Computed values

## double perovskite La$_{2}$MgSnO$_{6}$
an optimally tuned hybrid (PBE-based) results
tuned share of exact exchange at short range: 24.7 %
spread of the Wannier function that it's tuned on: 1.35 Å²

## BaBi2O6 in P-31m
an optimally tuned hybrid (PBE-based) results
tuned share of exact exchange at short range: 19.9 %
spread of the Wannier function that it's tuned on: 3.08 Å²

## Sr$_{3}$Ga$_{2}$N$_{4}$ in Pnna
an optimally tuned hybrid (PBE-based) results
tuned share of exact exchange at short range: 17.4 %
spread of the Wannier function that it's tuned on: 2.20 Å²

## CdSnO$_{3}$ in Pnma
an optimally tuned hybrid (PBE-based) results
tuned share of exact exchange at short range: 23.2 %
spread of the Wannier function that it's tuned on: 1.01 Å²